## Ge₂Sb₂Se₅ [Cm], +1.5% uniaxial strain along [100], other dimensions held
evGW0@r2SCAN results
remark: doubtful
calculated VBM–CBM gap: 0.18 eV

## Mn₂Al₂Si (manganese aluminum silicide) [P-3m1]
r2SCAN+SOC results
N(E) within ~0.2 eV of EF: 0.540 states/eV per atom
highest spin moment of any atom: 2.551 μ_B
largest single-atom μ_orb (magnitude): 0.022 μ_B

## C₄H₁₂F₂CuN₂₀ [P4nc]
DFT-LDA results
highest spin moment of any atom: 0.594 μ_B

## Dy-Cu-Ga compound Dy₂CuGa [P4/mmm], -2.25% uniaxial strain along [001], other dimensions held
HISS results
remark: not the ground state
calculated VBM–CBM gap: 0.00 eV

## TiP [I41md]
HSE06 hybrid DFT results
net magnetization: 0.42 μB per atom

## H4CrO2Cl2 [C2/m], spins 120° spiral
WC results
net magnetization: 0.00 μB per atom

## Mo2ZrVSe8 [Pmm2]
HSE06+D3(BJ) results
N(E) within ~0.4 eV of EF: 0.219 states/eV per atom
DOS spin polarization near EF: -9.05 %
highest spin moment of any atom: 1.233 μ_B

## AlB₃N₄ [Amm2]
DFT (PBEsol) results
conduction-band effective mass: 0.62 m_0